Task: estimate the HSE06 on r²SCAN geometries result for a Zn atom (bonded to 4 O; 2.66 Å from the defect) at interstitial H (charge -1; as a hydroxyl; nearest metals Zn at 2.2 Å, In at 2.4 Å, Zn at 2.4 Å, Zn at 2.7 Å and Zn at 3.0 Å) in a-InGaZnO (In:Ga:Zn = 1:1:2) (remark: such values missed their lab check; a learned potential made the glass; it may ionize in a larger cell; metals trap two of the electrons, and in HSE06 such forms are almost never as stable as charge +1).
Answer: quadrupole coupling C_Q of ⁶⁷Zn 23.4 MHz